Computed values

Compound	System	Method	Remark	N–C bond length [Å]	N–Mo bond length [Å]	Height along the surface normal, measured from the adsorbate-free slab's topmost heavy atom [Å]
amorphous Al2O3 with 7.2 OH groups/nm²	N atom (in C12H31MoN4; bonded to C and Mo; one of 2 alike) of reacted Mo(NtBu)2(NMe2)2 (turned into C12H31MoN4 (with H from the slab, on O)), θ = 0.45 nm⁻²	r2SCAN+rVV10	one small patch, and a learned potential made the glass; the surface is metastable, as it has a lower form; other products may be lower	1.44	1.75	2.3